Calculated properties

According to r2SCAN meta-GGA, tetragonal CrSiPO in P4/nmm has a net magnetic moment μ of 0.00 μB per atom.

According to HSE06 hybrid DFT, monoclinic VCeNa2O4 in P2/m has a theoretical lowest direct bandgap of 1.82 eV.

At the r2SCAN meta-GGA level, trigonal LaYO2CN2 in P3m1 shows an average volume per atom of 15.3 Å^3/atom.

At the r2SCAN meta-GGA level, orthorhombic V12Si3P in Pmmm shows a Drude plasma frequency of 2.89 eV, a Fermi-surface rms average of vF of 1.87 ×10⁵ m/s, a ρλ of 12.0 ×10⁻¹⁶ Ω m², a ħω_p,min of 2.83 eV, a largest principal plasma frequency of 3.01 eV and a product of resistivity and electron mean free path along the most favourable axis of 11.9 ×10⁻¹⁶ Ω m².

At the r2SCAN+rVV10 level, orthorhombic K2RbTe3 in Cmcm shows a spectral reflectance R(λ) at 450 nm of 15 %, a spectral reflectance R(λ) at 550 nm of 26 %, a spectral reflectance R(λ) at 633 nm of 38 % and a spectral reflectance R(λ) at 650 nm of 38 %.

According to r2SCAN meta-GGA, hexagonal Bi3ZnHf5 in P6_3/mcm has a Drude plasma frequency of 2.55 eV, a Fermi-surface rms average of vF of 3.88 ×10⁵ m/s, a ρλ of 31.6 ×10⁻¹⁶ Ω m², a ħω_p,min of 2.38 eV, a largest principal plasma frequency of 2.86 eV and a product of resistivity and electron mean free path along the most favourable axis of 26.4 ×10⁻¹⁶ Ω m².

According to r2SCAN+rVV10, hexagonal BaNaSb in P-62m has a valence-band separation Ev1 − Ev2 of 0.18 eV.

According to r2SCAN meta-GGA, HfNbSnB in P-3m1 has an unscreened free-electron (Drude) plasma energy of 3.46 eV, a lowest of the three principal unscreened plasma energies of 3.27 eV, a lowest plasmon energy ħω_pl of 18.34 eV, a solar-weighted absorptance of an optically thick sample of 47 %, a daylight transmittance of a 10 nm film of 24 % and a hyperbolic window width of 0.00 eV.

At the r2SCAN meta-GGA level, rhombohedral Al7Ag2Y3 in R-3m shows an elastic constant C11 of 175 GPa, an elastic constant C12 of 42.9 GPa, an elastic constant C13 of 52.1 GPa, an elastic constant C33 of 184 GPa, an elastic constant C44 of 60.0 GPa and an elastic constant C14 of -3.6 GPa.

At the r2SCAN+rVV10 level, monoclinic BiAs3Se6 in P2_1/m shows a me* of 0.27 m_e.

According to r2SCAN meta-GGA, tetragonal Fe5Cr2 in I4/mmm has a Drude plasma frequency of 3.04 eV, a Fermi-surface rms average of vF of 2.75 ×10⁵ m/s, a ρλ of 18.2 ×10⁻¹⁶ Ω m², a ħω_p,min of 0.63 eV, a largest principal plasma frequency of 3.70 eV and a product of resistivity and electron mean free path along the most favourable axis of 12.5 ×10⁻¹⁶ Ω m².

At the r2SCAN meta-GGA level, tetragonal GaZnPt in P4_2/mmc shows a number of electrons in occupied 5d states per Pt atom of 9.2, an occupied Pt 5d band center relative to the Fermi level of -3.71 eV, a number of electrons in occupied 3d states per Zn atom of 10, an occupied Zn 3d band center relative to the Fermi level of -7.31 eV, a number of electrons in occupied 4s states per Ga atom of 1.3 and an occupied Ga 4s band center relative to the Fermi level of -6.65 eV.

At the r2SCAN meta-GGA level, Ba2CaWO6 in I4/m shows a number of electrons in occupied 5p states per Ba atom of 5.9, a normalized first moment of the occupied Ba 5p projected density of states about the VBM of -10.64 eV, a number of electrons in occupied 5d states per W atom of 3.1, a normalized first moment of the occupied W 5d projected density of states about the VBM of -3.78 eV, a number of electrons in occupied 2p states per O atom of 5.1 and a normalized first moment of the occupied O 2p projected density of states about the VBM of -1.75 eV.

At the r2SCAN+rVV10 level, tetragonal YLa4Sb5 in I4/m shows a lanthanum electric field gradient (Vzz) of 1.32 ×10²¹ V/m², a (Vxx − Vyy)/Vzz at the La site of 0.04, an absolute value of the nuclear quadrupole coupling constant of lanthanum of 6.59 MHz, a highest pure quadrupole resonance frequency of lanthanum of 1.41 MHz, an yttrium electric field gradient (Vzz) of 2.19 ×10²¹ V/m² and a (Vxx − Vyy)/Vzz at the Y site of 0.00.

According to r2SCAN+rVV10, tetragonal PdK2Br4 in P4/mmm has a me* of 0.79 m_e.

At the r2SCAN meta-GGA level, orthorhombic AgLi2Cl3 in Fdd2 shows a m*h,∥c of 6.8 m_e and a hole effective mass along a of 8.6 m_e.

At the r2SCAN meta-GGA level, Sc2MnPd in P4/mmm shows a number of electrons in occupied 3d states per Sc atom of 1.9, an occupied Sc 3d band center relative to the Fermi level of -1.90 eV, a number of electrons in occupied 3d states per Mn atom of 5.5, an occupied Mn 3d band center relative to the Fermi level of -3.09 eV, a number of electrons in occupied 4d states per Pd atom of 9.3 and an occupied Pd 4d band center relative to the Fermi level of -3.66 eV.

At the r2SCAN meta-GGA level, tetragonal AlPd4Sr2Ge3 in P-4m2 shows an imaginary dielectric function ε2 (interband only) at 3 eV of 4.5 and an imaginary dielectric function ε2 (interband only) at 5 eV of 5.6.

According to r2SCAN meta-GGA, Y3Zn2Si3 in Cmcm has an average volume per atom of 20.2 Å^3/atom.

According to r2SCAN+rVV10, Bi2InS4I in C2/m has a hole density-of-states effective mass of 2.4 m_e, a VB effective density of states at room temperature of 9.3e+19 per cm³ and a valence-band separation Ev1 − Ev2 of 0.09 eV.

According to r2SCAN+rVV10, monoclinic Ta2CrHg2Se6 in C2/m has a worst-axis resistivity scaling figure of merit ρ0 × λ of 458 ×10⁻¹⁶ Ω m² and a spin polarization of the current of -100 %.

According to r2SCAN meta-GGA, orthorhombic AuLaGe3 in Cmcm has an average volume per atom of 21.4 Å^3/atom.

At the r2SCAN meta-GGA level, hexagonal RhMg2Si in P6_3/mmc shows a worst-axis resistivity scaling figure of merit ρ0 × λ of 266 ×10⁻¹⁶ Ω m².

According to r2SCAN meta-GGA, tetragonal Al4Pt3MnY2 in P-4m2 has an E_f of -1.03 eV per atom.

According to r2SCAN meta-GGA, triclinic C14H15N5S in P-1 has an Eg (r2SCAN, no SOC) of 1.63 eV.

At the r2SCAN+rVV10 level, trigonal YLa2As3 in P-3m1 (remark: metallic, and in good metals electrons carry most of the heat) shows a B/G of 1.57, a longitudinal sound velocity vL of 4.86 km/s, a sound velocity vT (shear mode) of 2.85 km/s, an average sound velocity of 3.16 km/s, a Debye temperature (ΘD) of 311 K and a lower limit of lattice thermal conductivity of 0.64 W/(m·K).

At the r2SCAN shifted to the HSE06 gap level, rhombohedral V2Mg3O8 in R-3m shows a direct optical absorption onset E_onset at 1 μm⁻¹ of 5.16 eV, a theoretical absorption onset relative to the band gap of 0.19 eV, a direct optical absorption onset E_onset at 10 μm⁻¹ of 5.30 eV, an absorption coefficient at 589 nm from direct transitions of 0.00 per μm and a theoretical maximum power conversion efficiency of a 0.5 μm thick solar cell from direct absorption of 0.0 %.

According to r2SCAN+rVV10, CaLa4Sb5 in Immm has a worst-axis resistivity scaling figure of merit ρ0 × λ of 53.8 ×10⁻¹⁶ Ω m².

At the r2SCAN+rVV10 level, Ti3IrSe8 in R-3m shows a Drude plasma frequency of 2.70 eV, a Fermi-surface rms average of vF of 4.30 ×10⁵ m/s, a ρλ of 29.5 ×10⁻¹⁶ Ω m², a ħω_p,min of 0.23 eV, a largest principal plasma frequency of 3.30 eV and a product of resistivity and electron mean free path along the most favourable axis of 19.7 ×10⁻¹⁶ Ω m².

At the r2SCAN+U+rVV10 level, NaMo2O2Cl6 in C2/m shows a net magnetic moment μ of 0.00 μB per atom.

According to r2SCAN meta-GGA, β-WB in Cmcm has a spectral reflectance R(λ) at 450 nm of 60 %, a spectral reflectance R(λ) at 550 nm of 60 %, a spectral reflectance R(λ) at 633 nm of 65 % and a spectral reflectance R(λ) at 650 nm of 66 %.

At the r2SCAN+U shifted to the HSE06 gap level, monoclinic Ni5Ca6O15 in P2_1 shows a n∞ of 2.32, a high-frequency relative permittivity of 5.39, an optical constant n at 589 nm of 2.51, a long-wavelength birefringence of 0.235, a double refraction for 589 nm light of 0.288 and a direct optical absorption onset E_onset at 1 μm⁻¹ of 2.53 eV.